DFT results

LiTlZrF6 [P312], -1.5% biaxial strain in the (0001) plane by PBEsol => V/N 17 Å³ per atom
orthorhombic Ga$_2$Al$_2$As$_3$Sb [Fmm2, No. 42] by MACE-MPA-0 (machine-learned potential) => bulk modulus 62 GPa
tetragonal Rh$_5$Pt [P4/mmm, No. 123] by HSEsol => V/N 13 Å³ per atom
orthorhombic barium monoaluminate (BaAl$_2$O$_4$) [Ama2, No. 40], (001) in-plane biaxial strain of +1% by HSE06 => calculated VBM–CBM gap 5.6 eV; vs observed: unstrained BaAl2O4 (P63): band gap = 5.8 eV (approximate)
hexagonal AgIn$_2$ [P6$_3$/mmc, No. 194] by HSEsol => density of states within about 0.2 eV of the Fermi energy 0.227 states/eV per atom
Cd3Hg3Se2S4 [Cm] by PBEsol (remark: without LO-TO splitting) => top zone-centre optical mode 280 cm⁻¹
cubic silicon ditelluride (SiTe$_2$) [Fd$\bar{3}$m, No. 227] by MACE-MPA-0 (machine-learned potential) (remark: without LO-TO splitting) => top zone-centre optical mode 288 cm⁻¹
tetragonal Zr$_2$Nb$_2$Cu [I4/mmm, No. 139] by SCAN => density of states within about 0.2 eV of the Fermi energy 1.044 states/eV per atom